r2SCAN predicts that O6 Pd1 Sr3 Zn1 [R-3c] has a root-mean-square displacement of oxygen along the c axis at 298 K of 0.093 angstrom and a root mean square atomic displacement (O, ⊥ c, 298 K) of 0.089 angstrom.
r²SCAN+rVV10 gives pharmacolite (CaHAsO4·2H2O) a Ca rms displacement from equilibrium along a, ⟨u_a²⟩^(1/2), at 298 K of 0.099 angstrom, a r.m.s. amplitude of vibration of calcium parallel to the b axis at 298 K of 0.099 angstrom, a root-mean-square displacement of calcium along the c axis at 298 K of 0.100 angstrom, a H rms displacement from equilibrium along a, ⟨u_a²⟩^(1/2), at 298 K of 0.194 angstrom, a r.m.s. amplitude of vibration of hydrogen parallel to the b axis at 298 K of 0.160 angstrom and a root-mean-square displacement of hydrogen along the c axis at 298 K of 0.186 angstrom.